Formula, Space group, Case, Functional, Result
Fe2CoPdNi2, C2/m, -, r2SCAN, DOS within ~0.2 eV of EF 0.716 states/eV per atom; spin polarization near EF -61.31 %; highest spin magnetic moment among all atomic sites 3.105 μ_B
fluorite-type PtAl2, Fm-3m, "(311) surface, 3.6 Å film", PBEsol, DOS within ~0.2 eV of EF 0.679 states/eV per atom